TeI2 (P42/mnm) was studied in r2SCAN+D3(BJ), where its crystallographic density D_x equals 4.294 g/cm^3, its average nearest-neighbor distance equals 2.986 Å, its lattice parameter a equals 8.488 Å, its lattice constant c equals 4.094 Å and its average distance from the Te site to its 4 nearest neighbors equals 2.986 Å.